vdW-DF gives AlCo$_{3}$GaSr (P6$_{3}$/mmc, hexagonal) (remark: doubtful: it includes the strain energy of another functional's geometry) an energy of mixing ΔE$_{mix}$ (reference states: SrCo$_{3}$Ga$_{2}$ and SrCo$_{3}$Al$_{2}$, both in space group P6/mmm) of 1.222 meV per atom.